Q: What does r2SCAN give for a scheelite-type YVO4(211) slab?
A: The surface energy is 1.03 J/m2.

Q: What does r2SCAN give for a TiZn2 Laves phase(11-23) slab?
A: The surface energy is 1.84 J/m2.

Q: What does r2SCAN give for the (102) surface of CoGaSn in Pnma?
A: The surface energy is 1.00 J/m2.

Q: What does r2SCAN give for the (100) surface of Mn3Al4 intermetallic in Immm?
A: The surface energy is 1.24 J/m2.

Q: What does r2SCAN give for the (111) surface of Sr2MgTeO6 in C2/m?
A: The surface energy is 1.36 J/m2.

Task: estimate the r2SCAN result for the (001) surface of scandium indium sulfide ScIn3S6 in I4_1/amd.
Answer: surface energy 0.22 J/m2

Task: estimate the r2SCAN result for the (20-21) surface of YNi4Ga6 intermetallic in P-6m2 (spin polarization neglected).
Answer: surface energy 1.30 J/m2

Q: What does r2SCAN give for the (013) surface of lithium praseodymium antimonide LiPrSb in Pnma (remark: perhaps lowered by a distortion)?
A: The surface energy is 0.80 J/m2.

Q: What does r2SCAN give for a Cu1 Mn1 O6 Te1(110) slab in P4_2nm?
A: The surface energy is 0.87 J/m2.

Task: estimate the r2SCAN result for the (11-1) surface of magnesium platinum silicide MgPt2Si2 in C2/m.
Answer: surface energy 1.13 J/m2

Task: estimate the r2SCAN result for the (20-1) surface of Fe8Co2Cu intermetallic in C2/m.
Answer: surface energy 2.43 J/m2

Q: What does r2SCAN give for the (11-3) surface of calcium chromium niobium oxide Ca2CrNbO6 in P2_1/c?
A: The surface energy is 1.49 J/m2.

Task: estimate the r2SCAN result for an orthorhombic SrZrO3(100) slab in Pnma.
Answer: surface energy 1.33 J/m2

Q: What does r2SCAN give for the (001) surface of Ti2NbAl intermetallic in Cmcm?
A: The surface energy is 2.23 J/m2.

Task: estimate the PBEsol result for the (312) surface of tantalum aluminum antimonide Ta6AlSb in Pm-3.
Answer: surface energy 2.30 J/m2

Q: What does r2SCAN give for the (010) surface of lithium niobium oxide Li5NbO5 in C2/m?
A: The surface energy is 0.63 J/m2.